First-principles data

a-In–Ga–Zn–O with cation ratio In:Ga:Zn = 1:2:1, O atom (bonded to 2 In and 2 Ga; 3.74 Å from the defect) at an O vacancy holding one H (charge +1; as H on metal; the missing O was bonded to 1 In, 1 Ga and 1 Zn; nearest metals Ga at 1.7 Å, Zn at 1.9 Å, In at 2.9 Å, Zn at 3.5 Å and Ga at 3.5 Å)
functional: HSE06 on r²SCAN geometries
remark: such values missed their lab check; a learned potential made the glass; includes a lasting rearrangement of the glass
quadrupole coupling C_Q of ¹⁷O: 2.42 MHz

clean Si(001)-2×1 at an in-plane strain of −1.5%, reaction SiH2Cl2(g) → SiH2Cl* + Cl* (dissociative adsorption; the two halves go to the two atoms of one dimer) at whichever two nearby dimer atoms give the lowest path (bare Si and bare Si), cell cross-section 2.29 nm² parallel to the surface
functional: r²SCAN+rVV10
length of the new Si-Si bond in the product: 2.34 Å
length of the new Cl-Si bond in the product: 2.08 Å

a single Mo adatom on one layer of pseudomorphic Pd on Cu(100)
functional: r²SCAN+rVV10
remark: this method missed its lab check on metal adatoms; the adatom is metastable, as it's lower once it enters or rearranges the surface; the adatom is partly embedded, or the surface buckles under it; functionals disagree on its spin; the added element's arrangement is assumed
adsorption energy from the free atom (negative if bound): -3.408 eV

an α-In2Se3-type monolayer of Ga2Se3 at the transition state of uniform reversal with its dipole opposite to the polar form's, the polar form is taken with its fourfold metal below and sixfold above, in an applied vertical field D/ε0, positive upward, atoms held fixed
functional: PBEsol
remark: not checked against measurements
energy relative to its polar form at 2 V/nm: 63.52 meV per 5-atom cell

bixbyite In$_{2}$O$_{3}$ (Ia-3), Ga incorporated on the In sublattice ($\mathrm{Ga_{In}}$), In site with S$_{6}$ symmetry, charge state +2
functional: PBEsol
distance from Ga to O (the 2 nearest O): 1.88 Å
distance from Ga to O (the 3rd nearest O): 1.90 Å
distance from Ga to O (the 4th nearest O): 2.08 Å
distance from Ga to O (the 5th nearest O): 2.11 Å
distance from Ga to O (the 6th nearest O): 2.45 Å

clean p(2×2) Ge(100) with tilted (buckled) surface dimers and adsorbed H$_{2}$O, molecularly adsorbed at 0.78 per nm²
functional: ωB97M-V//r²SCAN+rVV10
remark: the same calculation in r2SCAN+rVV10 missed its lab check
adsorption energy (negative if bound): -0.69 eV

amorphous InGaZnO4, Zn atom (bonded to 5 O; 3.88 Å from the defect) at interstitial H (charge -1; as H on metal; nearest metals Ga at 1.6 Å, In at 2.5 Å, In at 2.8 Å, In at 3.1 Å and Ga at 3.2 Å)
functional: LAK on r²SCAN geometries
remark: such values missed their lab check; a learned potential made the glass; usually not the lowest form at this charge
quadrupole coupling C_Q of ⁶⁷Zn: 16.0 MHz

amorphous TiO2 with 4.1 OH per nm², HfCl4 adsorbed on a full inhibitor layer of butanethiol (bound by BuSH + OH* → C4H9S* + H2O; 2.7 per nm²), 1.46 nm² cell, gas at 10 Pa
functional: transition-state theory on r²SCAN+rVV10
remark: not checked against measurements; one patch of a glass that a learned potential made; with estimated vibrations
log10 of the equilibrium fractional coverage by the intact molecule, ignoring reactions (250 °C): 0.0

polar orthorhombic (Pca21) Hf0.5Zr0.5O2 with Al on 6.25% of the cation sites, Sc on 6.25% of the cation sites and compensating vacancies on 3.12% of the O sites, stress-free, one quasi-random Hf14Zr14Al2Sc2O62 cell
functional: r²SCAN
remark: a more distorted form of the stress-free polar phase is lower
mean static permittivity (at fixed strain): 26.5
static permittivity along the long axis a (at fixed strain): 20.9
static permittivity along b (at fixed strain): 26.4
static permittivity along the polar axis c (at fixed strain): 32.3

Al-doped anatase TiO$_{2}$ with 2 Al substituting for Ti and 1 oxygen vacancy per 12 formula units, minimum-energy configuration among those examined, no residual stress, sp. gr. C2/m
functional: r²SCAN+rVV10
remark: not checked against measurements
shortest lattice constant: 3.659 Å
middle lattice constant: 3.804 Å
longest lattice constant: 9.689 Å
volume per formula unit: 33.69 Å³
largest displacement from an ideal site: 1.21 Å

SiO$_{2}$ in the amorphous state, one H2 molecule, passing through a ring of 7 Si and 7 O at one periodic cell's bottleneck, centred 2.27 Å from the nearest atom of the undisturbed structure, closest contact 2.11 Å between H of the gas and O of the glass
functional: rev-vdW-DF2 on r²SCAN+rVV10 geometries
remark: not checked against measurements; a learned potential made the glass
barrier to permeation (highest point of the easiest path through the glass, relative to the free gas): 0.36 eV
barrier to diffusion (highest point of the easiest path through the glass, relative to the lowest site): 0.51 eV

gas-phase DEA pathway from BH(OH) to the fragment anion OH⁻ and its neutral counterpart BH
functional: B2GP-PLYP-D3(BJ)//ωB97X-D3(BJ)
remark: not checked against measurements
thermochemical threshold energy at 0 K: 3.93 eV

reaction Ni(iPr-amd)* → Ni* + iPr-amd* on Al/Ni-terminated NiAl(110), iPr-amd: N,N'-diisopropylacetamidinate
functional: RPBE//rev-vdW-DF2
remark: this method puts whole depositions too far uphill
reaction energy (each species adsorbed separately): 0.54 eV

TiO$_{2}$:Al (rutile, 2 Al_Ti + 1 V_O in 16 f.u.), most energetically favorable configuration examined, (100) film with +1% biaxial misfit strain, symmetry P1, ideal rutile parent-cell axes
functional: r²SCAN+rVV10
remark: not checked against measurements; the rutile cell can't hold a distortion that may lower it; the cell is polar, so this may be a frozen ferroelectric's response; undoped rutile TiO2 comes out much too soft; includes local shifts around the defects
ionic polarization from formal charges: 9.7 μC/cm²

MoH$_{2}$* → MoH* + H* on the Si-terminated (10-11) surface of hexagonal MoSi$_{2}$
functional: rev-vdW-DF2
remark: this method puts whole depositions too far uphill; the surface itself rearranges; an adsorbed atom has sunk below the surface
reaction energy (each species adsorbed separately): -0.03 eV

surface decomposition of SiH$_{4}$* to SiH$_{3}$* + H* on the Si termination of Mo$_{5}$Si$_{3}$(110)
functional: rev-vdW-DF2
remark: not checked against measurements
reaction energy (each species adsorbed separately): -0.72 eV